Computed values

W/W2C/W trilayer of bcc W(110) and approximately 10 Å of W2C quenched from the melt, small samples, N = 3, lowest-energy one taken, film stack named from the bottom layer upward, close-packed directions parallel
functional: r2SCAN meta-GGA
remark: a learned potential made the glass; the film has reacted with the leads
⟨q_Bader⟩ of interlayer W: 0.64 e
⟨q_Bader⟩ of interlayer C: -1.50 e